Calculated properties

r2SCAN+D4 predicts that ordered BiSbSe0.5Te2.5 [P2/m, #10] has a volume of 33 Å³/atom.

MACE-MPA-0 (machine-learned potential) predicts that ordered AlAs0.25Sb0.75 [P3m1, #156] has a lowest optical phonon at the zone centre (negative if imaginary) of 42.98 cm⁻¹.